NbN (space group P-6m2), rhenium hopping between interstitial positions
functional: RPBE on r2SCAN geometries
remark: not checked against measurements
in-plane migration barrier, (001) plane: 1.44 eV
migration barrier in all three dimensions: 2.03 eV
highest saddle-point energy along the Re diffusion path relative to bulk Re: 13.11 eV

cubic BN (F-43m) with Si on 6.25% of the N sites (5.3×10²¹ cm⁻³), periodic array of neutral dopants, at the undoped r2SCAN lattice, site symmetry -43m, no spin-orbit coupling
functional: TASK on r2SCAN geometries
remark: not checked against measurements; another form is close in energy, and other methods may prefer it; its carriers are neither clearly free nor bound
energy shift of the lowest minority-spin split CBM level relative to the undoped host: 0.028 eV
share of the minority-spin CBM spectral weight carried by the lowest split level: 66 %
energy shift on doping of the second-lowest component of the split conduction band minimum in the minority-spin channel: 0.090 eV
share of the conduction-band-edge spectral weight in its second-lowest split component (minority spin): 29 %

clean MgO(100) surface, C atom (in C4F5; bonded to 2 F and C) of reacted hexafluorobutadiene (split into C4F5 (on Mg and O) and F (on Mg)), adsorbate coverage of 0.71 per nm²
functional: HSE06 ΔSCF on r2SCAN+rVV10 geometries
remark: its lab check passed, but had no case like this; other products may be lower; less sure, as electrons probably drifted into a level that the hole pulls down
C 1s core-level binding energy (CLBE, from the surface's pre-adsorption vacuum level, aligned to one measured peak): 294.60 eV

gaseous VH2, name: vanadium dihydride
functional: binary-encounter-Bethe (BEB) theory on G0W0 levels//ωB97X-D3(BJ)
remark: not checked against measurements
electron-impact total ionization cross section (TICS) at 10 eV: 0.191 Å²
electron-impact total ionization cross section (TICS) at 12 eV: 0.928 Å²
electron-impact total ionization cross section (TICS) at 15 eV: 2.05 Å²
electron-impact total ionization cross section (TICS) at 20 eV: 3.42 Å²
electron-impact total ionization cross section (TICS) at 30 eV: 4.87 Å²
electron-impact total ionization cross section (TICS) at 50 eV: 5.72 Å²

Σ43 (335)[1-10] symmetric tilt grain boundary in fcc Cu, loaded normal to the GB at 0 K, lateral dimensions fixed, 44-site bicrystal, minimum width 2.5 Å, GB spacing 12 Å, 450 eV cutoff, strain relative to the clean bicrystal length, tension positive
functional: r2SCAN
remark: the cell's two boundaries interact
normal component of stress at 0% extension: -0.1 GPa
normal component of stress at 3% extension: 5.3 GPa
normal component of stress at 6% extension: 9.1 GPa
normal component of stress at 9% extension: 12.3 GPa
normal component of stress at 12% extension: 15.1 GPa
normal component of stress at 15% extension: 17.4 GPa

clean m-HfO2(-111), surface Hf atom (bonded to 6 O, and to F of the adsorbate; 1.4 Å below the adsorbate-free surface's top heavy atom) beside intact adsorbed XeF2, adsorbate coverage of 0.76 per nm²
functional: PBEsol ΔSCF on r2SCAN+rVV10 geometries
remark: its lab check passed, but had no case like this; its calibration, in a metal, may not carry over; at best metastable, as a reacted form is lower; less sure for a transition metal in a compound
Hf 4f7/2 core-level binding energy (CLBE, from the surface's pre-adsorption vacuum level, aligned to one measured peak): 21.41 eV

pristine ZrN(100), ordered monolayer of the thiol C10H5F17S (R-SH → RS* + ½ H2, R = 1H,1H,2H,2H-perfluorodecyl)
functional: rev-vdW-DF2
remark: not checked against measurements; a small difference, which magnifies errors
energy change per molecule added on taking the packing density from 2.73 to 3.18 per nm² (negative if energy is released): -1.5 eV
energy change per molecule added on taking the packing density from 3.18 to 3.82 per nm² (negative if energy is released): -2.2 eV

a-In-Ga-O (cation ratio In:Ga = 1:1), O atom (bonded to 1 In and 2 Ga; 3.00 Å from the defect) at an O vacancy with one H 4.3 Å away (charge -1; as H on metal; the missing O was bonded to 1 In and 2 Ga; the metals nearest to the vacant site are Ga at 1.6 Å, Ga at 1.7 Å, In at 1.8 Å, Ga at 2.7 Å and Ga at 4.2 Å)
functional: LAK on r2SCAN geometries
remark: such values missed their lab check; a learned potential made the glass; metals trap two of the electrons, and in HSE06 such forms are almost never as stable as charge +1
C_Q (e²qQ/h) of ¹⁷O: 4.36 MHz